Computed values

| Compound | Space group | System | Functional | Result | experiment |
|---|---|---|---|---|---|
| C1 Mg1 Ni3(100) surface | Pm3̄m | - | DFT-r2SCAN | surface formation energy 1.7 J/m² | - |
| Ge1 In2 Mn2(310) surface | P3̄m1 | - | DFT-r2SCAN | work function φ 4.2 eV | - |
| Heusler Co₂MnGa(210) surface | - | - | DFT-r2SCAN | work function φ 4.3 eV | - |
| Al2SnO5 | Cmcm | interstitial Co | the study of a defect (r²SCAN, against HSE06's band edges) | formation energy of the defect with the Fermi level at mid-gap, under growth conditions that favour it 0.68 eV; ΔE_f of the interstitial (E_F at mid-gap, μ of the pure element) 0.68 eV | - |
| Ba3 O6 Sc2 | I4/mmm | - | DFT-HSE06 | calculated band gap 3.4 eV | - |
| L12 titanium trialuminide | - | compare: structure | DFT-PBEsol | volume V from the PBE functional revised for solids (PBEsol) 15.39 Å³/atom; energy of formation ΔE_f (GGA-PBEsol) -0.374 eV/atom | TiAl3 (γ, I4/mmm): formation enthalpy = -142.3 kJ/mol |
| In1 Sr1 | Fdd2 | - | r²SCAN+rVV10 | modulus of elasticity in shear 21 GPa; elastic modulus 51 GPa | - |
| Cu1 Ga2 La1 Pd1 | P4/nmm | - | DFT-r2SCAN | surface energy of the most stable facet and termination 0.99 J/m² | - |